Computed values

formula & symmetry & theory & atomic volume [Å^3/atom] \\
\hline
HfTa3Nb4 & I4/mmm & PET-OMat-S (machine-learned potential) & 18.7 \\